{"formula": "trigonal VMo2SiC4", "sg": "P3m1, No. 156", "xc": "DFT-PBEsol", "νH": 0.370, "longitudinal acoustic velocity (polycrystalline average) [km/s]": 7.169, "transverse sound velocity vt of the polycrystalline aggregate [km/s]": 3.260, "Debye temperature derived from elastic moduli [K]": 482.7}
{"formula": "rhombohedral BaLaNO", "sg": "R3m, No. 160", "xc": "mBJ", "calculated band gap [eV]": 2.0}